nitrogen vacancy near the Si3N4/Si(111) interface (within a-Si3N4, 1.2 Å beyond interface 1, first shell of 3 Si) was studied in TASK (remark: one site in one model; the defect moves or rebonds away from this site; the same calculation in HSE06 missed its lab check), where its (+1/-1) charge transition level above the Si VBM equals 0.59 eV. Within r²SCAN on HSE06 geometries, Al on Hf's site next to Nb on Hf's site in monoclinic HfO2 in P21/c (charge +1, spin 1/2, about C1 symmetry, nucleus: O with 1 Al at 1.84 Å and 2 Hf at 2.04 to 2.14 Å, 2.65 Å from the atom with the most spin) (remark: a lower, rearranged state exists) is found to have a quadrupolar coupling constant χ of oxygen-17 of -0.99 MHz and a ∫(ρ↑ − ρ↓) dV over the atom's Voronoi cell of 0.067 electrons. Within r²SCAN+rVV10, the etch step (*N)2(*NH)SiF + F2(g) → (*N)2SiF2···*NHF (F2 adding across the Si-N back bond (to *NH)) on amorphous Si3N4 surface with 4.3 F/nm² and 4.3 NH/nm² (reactive Si (initial bond lengths to F, N, N, N of 1.59, 1.69, 1.80, 1.84 Å), 1.16 nm² supercell) (remark: not checked against measurements; one patch of a glass that a learned potential made; one site of one small amorphous model; the surface is metastable, as it has a lower form) is found to have a reaction energy ΔE at the best site identified (product minus isolated reactants) of -2.24 eV. rutile GeO2 (P42/mnm) doped with F on 3.12% of the O sites (2.2×10²¹ cm⁻³) (neutral dopants in a periodic supercell, undoped r2SCAN lattice parameters, without SOC) was studied in TASK on r²SCAN geometries (remark: the same calculation in HSE06 missed its lab check), where its Fermi level position above the VBM equals 4.743 eV, its absorption-edge blueshift equals 1.676 eV, its optical effective mass of electrons m*_opt equals 0.564 m_e and its intraband plasma frequency equals 2.34 eV. grain boundary diffusion of Co along the Σ5 (210)[001] symmetric tilt grain boundary in fcc Cu was studied in DFT-r2SCAN (remark: this method missed its lab check), where its excess energy of Co on a substitutional site over the most favorable Co configuration there equals 0.00 eV, its relative energy of the substitutional Co–vacancy pair on Cu sites, referenced to the most stable Co state there equals 0.42 eV and its ΔE_int for Co (interstitial or interstitialcy, relative to the most stable Co state there) equals 0.26 eV. The reaction 1/2 S2(g) → S(surface) on bare ZrN(100) following sulfur adsorption, 4.8 × 10¹⁴ cm⁻² S added (simulation cell with a 0.84 nm² cross-section parallel to the surface) was studied in RPBE//r²SCAN+rVV10 (remark: not checked against measurements; a rebuilt layer, which a real surface needn't reach), where its average ΔE of reaction over the coverage range from zero to the present coverage equals -1.83 eV and its ΔE_r averaged over the coverage interval starting at 2.4 nm⁻² and ending at this coverage equals -1.84 eV. Within LAK on r²SCAN geometries, an O atom (bonded to 4 Zn at 1.95 to 2.06 Å) in amorphous In-Zn oxide (In:Zn = 1:2) (defect-free, quenched sample 4) (remark: such values missed their lab check; a learned potential made the glass) is found to have a ¹⁷O C_Q of 1.98 MHz. Within DFT-HSE06, Si-site Sc next to a Si vacancy defect (Sc_Si–Vac_Si) in 4H-SiC in P63mc, #186 (both defects at cubic (k) sites of the Si sublattice, net magnetic moment 1 μB when the charge is 0 and 2 μB when it is -1) (remark: the same atoms are lower as another defect; the spin is unsure; may be a broken-symmetry spin state; from an extrapolated curve; such barriers missed their lab check, and real ones can be far lower) is found to have a classical hole capture barrier at charge -1 from the configuration coordinate diagram of 0.35 eV.